First-principles data

## Al2GeN4Zn (space group I-42m)
r²SCAN, on the structure from HSE06, of the electrons alone, at long wavelengths results
index of refraction computed with r²SCAN: 2.202
birefringence calculated with r²SCAN: 0.004